Calculated properties

At the RPBE//r²SCAN+rVV10 level, bis(cyclopentadienyl)cobalt adsorbed on clean TiN(100) (1.16 nm² surface unit cell) (remark: not checked against measurements) shows an adsorption energy for molecular (undissociated) adsorption, negative if favourable of 0.28 eV.
At the HSE06-D3(BJ)//r²SCAN+rVV10 level, H2 adsorbed on OH-terminated a-HfO2 (6.7 groups/nm²) with WCl5 dissociatively chemisorbed as WCl4* + Cl* (1.19 nm² surface unit cell) (remark: not checked against measurements; one patch of a glass that a learned potential made) shows an adsorption energy for molecular (undissociated) adsorption, negative if favourable of -0.07 eV.
According to rev-vdW-DF2//r²SCAN+rVV10, tris(tert-butoxy)(hydroxy)silane adsorbed on a full inhibitor layer of butanethiol (bound by BuSH → C4H9S* + ½ H2; 6.1 per nm²) on bare W(110) slab (1.48 nm² surface unit cell) (remark: not checked against measurements) has an adsorption energy for molecular (undissociated) adsorption, negative if favourable of -0.55 eV.
According to optB88-vdW//r²SCAN+rVV10, tetrakis(ethylmethylamido)hafnium adsorbed on α-cristobalite SiO2(101) with 4.9 NH2 per nm² (1.63 nm² cell) (remark: not checked against measurements; the slab has a lower form; the surface is metastable, as it has a lower form) has an adsorption energy for molecular (undissociated) adsorption, negative if favourable of -1.12 eV.